DFT results

3C-carborundum (F-43m), tantalum atom occupying a silicon lattice site, q = +1
functional: HSE06
remark: from a small supercell, whose images affect the defect strongly
on-site force constant of Ta (in any direction): 34.9 eV/Å²

gaseous SnH2Cl2, name: dichlorodihydridotin
functional: ωB97M-V without VV10//ωB97X-D3(BJ)
dipole moment: 2.55 D